Li2N12NaNb3Sc6 (Fmm2); sX-LDA (remark: doubtful: it includes the strain energy of another functional's geometry); LiSc2NbN4–NaSc2NbN4 mixing energy (Fmm2 endmembers as reference) -0.292 meV per atom